GFN1-xTB (tight binding) run on NbWS₄ in Amm2 (remark: doubtful: it relaxed to a cell whose proportions differ from the given one's by over 8%) finished: density of states within about 0.2 eV of the Fermi energy = 0.730 states/eV per atom, isotropic shear modulus μ (Hill approximation) = 28.77 GPa, VRH Young's modulus = 74.01 GPa, isotropic Poisson ratio (VRH) = 0.286
LDA run on InAl₃P₃As in Pmm2, on the lattice of GaAl3P3As finished: theoretical band-gap energy = 1.14 eV
LDA run on Mg₃ZnO₄ in Cmmm finished: volume per atom = 9.1 A^3/atom
GW (G₀W₀@HSE06) run on Sn₂Be₂SSe₃ in P3m1 finished: theoretical band-gap energy = 0.76 eV
MACE-MPA-0 (machine-learned potential) run on Ag4SrPbO4 in C2 finished: isotropic shear modulus μ (Hill approximation) = 11.13 GPa, VRH Young's modulus = 30.21 GPa, highest Γ-point phonon frequency of the simulation cell = 450.0 cm^-1, isotropic Poisson ratio (VRH) = 0.357, longitudinal sound speed in the polycrystalline material = 2.689 km/s, polycrystalline transverse sound velocity = 1.269 km/s
PBEsol run on Rb₂TaSCl₅ in I4mm (remark: without LO-TO splitting) finished: highest Γ-point phonon frequency = 463 cm^-1
PET-OMat-S (machine-learned potential) run on CaLa₂Ir in R3m finished: softest optical mode frequency at q = 0 (negative if unstable) = 54.55 cm^-1
HISS run on Sr₂MgZn in P4/mmm finished: softest optical mode frequency at q = 0 (negative if unstable) = 75.96 cm^-1
r2SCAN run on Ca4SnGeP4 in Cm finished: average distance between Ge and its 3 nearest neighbours = 2.437 Å, average distance between Sn and its 3 nearest neighbours = 2.564 Å
r²SCAN+D3(BJ) run on RbK₂LaBr₆ in R3, +1% biaxial strain in the (0001) plane finished: mean electronic dielectric constant ε_∞ = 2.542, static refractive index n(0) averaged over directions = 1.595, optical birefringence (extraordinary minus ordinary) = -0.005
r2SCAN run on Ca2CuSi in Fm-3m finished: volume per atom = 22.3 A^3/atom
PBEsol+DMFT run on Co₄HfV₃ in Im3̄m finished: largest paramagnetic-state d-shell local moment at long times = 0.769 μB, max. d-shell μ_inst = 2.061 μB, effective mass enhancement = 2.276